Simulation summary

[DFT-PBEsol] Ni4Bi3Sb (space group #187): DOS within ~0.2 eV of EF = 0.626 states/eV per atom
[DFT-PBEsol] Ca2HfVO6 (space group P4/mmm), on the lattice of Ca2TiVO6: calculated VBM–CBM gap = 0.00 eV